DFT results

formula; symmetry; functional; remark; bulk modulus B [GPa]
GeSi11; P3m1; GGA-PBEsol; -; 92
ordered Sn0.25Ge0.75; #115; GGA-PBEsol; -; 58
magnesium tin nitride; #160; MACE-MPA-0 (machine-learned potential); -; 129
zinc silicon nitride; #160; GGA-PBEsol; -; 186
CsVO2; P4/mmm; MACE-MPA-0 (machine-learned potential); not the ground state; 56
CoRh; #156; MACE-MPA-0 (machine-learned potential); -; 231
Al3As2Sb; Imm2; GGA-PBE; -; 60
MgZn2O3; P3m1; rigid-ion Morse (force field); -; 141